{"compound": "Sr5CaMg4", "space_group": "P4/mmm", "method": "DFT (r2SCAN)", "formation energy [eV atom⁻¹]": -0.03}
{"compound": "Pt1 Se1 Te1", "space_group": "No. 31", "method": "PET-OMat-S (machine-learned potential)", "formation energy [eV atom⁻¹]": -0.23}
{"compound": "Hf1 Mg2 N4 Zr1", "space_group": "No. 10", "method": "DFT (PBEsol)", "formation energy [eV atom⁻¹]": -1.52}
{"compound": "Ba1 Bi1 Cu2 Sb1", "space_group": "No. 59", "method": "DFT (r2SCAN)", "formation energy [eV atom⁻¹]": -0.50}
{"compound": "Al3 As1 P2", "space_group": "No. 12", "system": "ordered variant in C2/m", "method": "BEEF-vdW", "formation energy [eV atom⁻¹]": -0.26}
{"compound": "Al1 Ga3 S4 Sn4", "space_group": "No. 6", "method": "r2SCAN+rVV10", "formation energy [eV atom⁻¹]": -0.45}
{"compound": "Mo5 V1", "space_group": "No. 12", "method": "MACE-MPA-0 (machine-learned potential)", "formation energy [eV atom⁻¹]": -0.07}
{"compound": "BaPb2", "space_group": "P6/mmm", "method": "rev-vdW-DF2", "formation energy [eV atom⁻¹]": -0.41}
{"compound": "NbAg4", "space_group": "C2/m", "method": "DFT (PBEsol)", "formation energy [eV atom⁻¹]": 0.27}
{"compound": "Cd2 Mg1 S1 Se2", "space_group": "No. 8", "method": "DFT (PBEsol)", "formation energy [eV atom⁻¹]": -0.82}
{"compound": "MnRu4CuGa2", "space_group": "P4/mmm", "method": "PET-OMat-S (machine-learned potential)", "formation energy [eV atom⁻¹]": -0.08}
{"compound": "Ba1 Ir1 O6 Si1", "space_group": "No. 149", "method": "DFT (PBEsol)", "remark": "doubtful", "formation energy [eV atom⁻¹]": -1.96}